Computed values

HSE06 on r²SCAN geometries run on a-InGaZnO4 (cooling rate 270 K/ps), O atom (bonded to 1 In and 3 Zn; 2.55 Å from the defect) at an O vacancy (charge 0; the missing O was bonded to 1 In and 3 Zn; nearest metals In at 1.4 Å, Zn at 1.7 Å, Zn at 2.1 Å, Zn at 2.4 Å and Ga at 3.7 Å) (remark: such values missed their lab check; a learned potential made the glass) finished: C_Q(¹⁷O) = 4.33 MHz